DFT results

With HSE06 on r²SCAN+rVV10 geometries, we obtain for B-doped zinc-blende AlN (8.33% of cations replaced) (zero stress, one Al44B4N48 special quasirandom structure (SQS)) (remark: not checked against measurements) a VBM relative to wurtzite, aligned at the anions of -0.84 eV and a CBM relative to wurtzite CBM (aligned at the anions) of -1.38 eV. Calculations on vacancy-compensated Ti-doped GaN in the layered hexagonal phase, kept flat, with 18.8% Ti and 6.25% vacancies per cation site (zero stress, one Ga36Ti9N48 special quasirandom structure (SQS)) with HSE06 on r²SCAN+rVV10 geometries (remark: not checked against measurements) yield a VBM relative to wurtzite, aligned at the anions of 0.01 eV and a CBM relative to wurtzite CBM (aligned at the anions) of -0.21 eV. Calculations on h-BN-like bulk Al0.75Sc0.25N (layers kept flat) with 6.25% of the cations replaced by Zn and 2.08% of the N atoms removed for charge compensation (zero stress, one Al33Sc12Zn3N47 special quasirandom structure (SQS)) with HSE06 on r²SCAN+rVV10 geometries (remark: not checked against measurements) yield a VBM relative to wurtzite, aligned at the anions of 0.95 eV and a CBM relative to wurtzite CBM (aligned at the anions) of -0.09 eV. With HSE06 on r²SCAN+rVV10 geometries, we obtain for layered hexagonal (held flat) Al0.75Sc0.25N with Be on 12.5% of the cation sites and compensating vacancies on 4.17% of the N sites (stress-free, one quasi-random Al30Sc12Be6N46 cell) (remark: not checked against measurements) a VBM relative to wurtzite, aligned at the anions of 0.92 eV and a CBM relative to wurtzite CBM (aligned at the anions) of 0.15 eV. With HSE06 on r²SCAN+rVV10 geometries, we obtain for ZnO in the NaCl (B1) structure containing 33.3% magnesium on the metal sites (zero stress, one Zn32Mg16O48 special quasirandom structure (SQS)) (remark: not checked against measurements) a VBM relative to wurtzite, aligned at the anions of 0.39 eV and a CBM relative to wurtzite CBM (aligned at the anions) of 0.60 eV. With HSE06 on r²SCAN+rVV10 geometries, we obtain for zinc blende GaN with In on 16.7% of the cation sites (stress-free, one quasi-random Ga40In8N48 cell) (remark: not checked against measurements) a VBM relative to wurtzite, aligned at the anions of 0.00 eV and a CBM relative to wurtzite CBM (aligned at the anions) of -0.19 eV. With HSE06 on r²SCAN+rVV10 geometries, we obtain for layered hexagonal phase of GaN containing calcium at 4.17% and niobium at 2.08% of the cation sites, constrained to stay flat (zero stress, one Ga45Ca2NbN48 special quasirandom structure (SQS)) (remark: not checked against measurements) a VBM relative to wurtzite, aligned at the anions of 0.48 eV and a CBM relative to wurtzite CBM (aligned at the anions) of -0.01 eV. With HSE06 on r²SCAN+rVV10 geometries, we obtain for Sc-doped zinc-blende AlN (50% of cations replaced) (zero stress, one Al24Sc24N48 special quasirandom structure (SQS)) (remark: not checked against measurements) a VBM relative to wurtzite, aligned at the anions of -0.19 eV and a CBM relative to wurtzite CBM (aligned at the anions) of -0.80 eV.